Computed values

- Pt2Si (space group I4/mmm), Rh substituting for Si, 1 in 8: HSEsol electronic density of states near the Fermi level (within about 0.4 eV) 0.355 states/eV per atom
- Au4Ag7Sb (space group C2/m), neutral vacancy on the Ag sublattice (V_{Ag}) (site 1 of 4), cell size N_atoms = 36: GGA-PBEsol electronic density of states near the Fermi level (within about 0.4 eV) 0.264 states/eV per atom
- FeNiTe, Co-for-Fe substitution (Co_{Fe}) in a sheet, substituted fraction x = 1/8: r²SCAN electronic density of states near the Fermi level (within about 0.4 eV) 0.616 states/eV per atom, spin polarization around the Fermi energy -12.93 %, net spin magnetisation per cell 25.6 Bohr magnetons, maximum spin magnetic moment on a single atom 3.007 Bohr magnetons
- Sr5Ag2In (space group Fmmm), neutral vacancy on the In sublattice (V_{In}), cell size N_atoms = 32: GGA-PBEsol electronic density of states near the Fermi level (within about 0.4 eV) 0.813 states/eV per atom